Computed values

Zr2Ir3PtSi4 (C222), Hf-for-Zr substitution (Hf_Zr), 1 in every 6 substituted by r2SCAN+D3(BJ)+SOC (remark: doubtful: it includes the strain energy of another functional's geometry) => substitution energy 0.5 eV